crystal & symmetry & system & method & remark & calculated energy band gap [eV] & observed \\
\hline
La$_2$RhPt$_3$Sn$_4$ & P$\bar{4}$m2 & at p = 4 GPa & BLYP & - & 0.00 & - \\
Ba$_3$Cd$_2$P$_4$ & C2/m & - & PBEsol & - & 0.00 & - \\
BaNiTe2O8 & R-3 & - & PBEsol & doubtful: two programs disagree under PBEsol & 0.13 & - \\
C$_4$H$_9$NO$_2$Se & P$\bar{1}$ & constrained to the C$_4$H$_9$NO$_2$S lattice & evGW@r²SCAN & - & 7.71 & - \\
MgSc$_4$Al$_5$ & P4/mmm & - & PBEsol & - & 0.00 & - \\
CsMoBr6 & R-3m & - & r2SCAN & - & 0.18 & - \\
Ag$_8$In$_3$Sn & R3m & +2% uniaxial strain parallel to [0001] & HSE12 & - & 0.00 & - \\
Ga5N3PAs & R3m & - & HSE06 & - & 0.00 & - \\
W$_3$CrO$_{12}$ & Cm & at p = 15 GPa & HSE06 & - & 2.19 & - \\
AuZnI3 & C2/m, #12 & - & HSEsol & doubtful: the cell's symmetry or starting geometry may have kept it from a lower structure & 1.74 & - \\
C6H7IO3 & P1 & - & HLE17 & - & 4.47 & - \\
SrNiPdAlSi & Pma2 & - & HSE06 & - & 0.00 & - \\
Cs6RbKAu4P4 & Cm & - & HSE06 & - & 1.28 & - \\
In$_2$Ga$_2$NAs$_3$ & P3m1 & - & r2SCAN & - & 0.00 & - \\
XeF$_4$ & I4/m & - & evGW@r²SCAN & - & 8.81 & - \\
Ag$_3$GeF$_7$ & R3m & - & HSE06 & - & 2.65 & - \\
ordered Sr$_{0.5}$Ca$_{0.5}$LaAgSe$_3$ & Pm & constrained to the SrCaLa$_2$Ag$_2$Te$_6$ lattice & r²SCAN0 & - & 3.02 & - \\
Mn3Al5 & Cmmm & -1.5% biaxial strain in the (001) plane & PBEsol+DMFT & - & 0.00 & - \\
RuCo$_3$GeSi$_3$ & R3 & -2% equibiaxial strain in (0001) & r2SCAN & - & 0.00 & - \\
alpha-Ga$_2$O$_3$ & R$\bar{3}$c & - & M06-SX & - & 5.04 & band gap = 5.1 eV (α, corundum) \\
Ti$_5$Pt$_4$NiGe$_5$ & R3m & at p = 6 GPa & r2SCAN & - & 0.94 & - \\
PtAlIn & P4/nmm & +0.75% uniaxial strain along [100] & HSE06 & - & 0.00 & - \\
AgH$_2$OCl & Pmma & - & LDA & - & 1.69 & - \\
InSbS$_3$ & P3m1 & constrained to the InSbSe$_3$ lattice & rVV10 & - & 0.57 & - \\
HfCuIn & P$\bar{6}$2m & (0001) biaxial strain, ε$_∥$ = +1.5%, ε$_⊥$ = 0 & PBEsol & - & 0.00 & - \\
NiWS4 & P2/c & - & HSE06 & - & 0.00 & - \\
UFe2Ge2 & I4/mmm, #139 & - & BEEF-vdW & - & 0.00 & band gap = 0 eV (ThCr2Si2 type, a metal, no gap) \\
CaNa$_2$Se$_2$ & P$\bar{3}$m1 & constrained to the CaAg$_2$Se$_2$ lattice & HSE06 & - & 3.78 & - \\
Cs$_2$Rb$_2$KCuSb$_2$ & R$\bar{3}$m & - & DSH & - & 1.62 & - \\
TaW$_2$S$_2$Se$_4$ & P3m1 & at p = 2 GPa & rVV10 & - & 0.00 & - \\
S & P3$_2$21 & +1.5% equibiaxial strain in (11$\bar{2}$0) & rev-vdW-DF2 & doubtful: it relaxed to a cell whose proportions differ from the given one's by over 8% & 1.63 & unstrained S (orthorhombic, Fddd): band gap = 2.6 eV \\
SiHBr3 & P63 & - & HSE06+D3 & - & 6.15 & - \\